Computed values

Hf₃AlC (Pm3̄m) by WC -> calculated bandgap energy 0.00 eV